Calculations on hexagonal Ba2Ti2Se3Te3 in P-6m2 (lattice fixed to that of Ba2Zr2Se3Te3) with PBEsol yield a density of states within about 0.2 eV of the Fermi level of 0.427 states/eV per atom.
Calculations on zincblende indium(III) antimonide in F-43m with r2SCAN yield a density of 5.571 g/cm³, a mean distance to the nearest neighbour of 2.840 Å, a lattice constant a of 6.558 Å and a mean distance from the In site to its 4 nearest neighbours of 2.840 Å. Measurements on it find a density of 5.77 g/cm³ (300 K) and a = 6.479 Å (cubic).
Calculations on olivine lithium iron(II) arsenate in Pnma with MACE-MPA-0 (machine-learned potential) yield a lowest optical phonon at the zone centre (negative if imaginary) of 37.58 cm⁻¹.
With PBE, we obtain for hexagonal tin(II) sulfide (SnS) in P63mc a density of states within about 0.2 eV of the Fermi level of 0.078 states/eV per atom.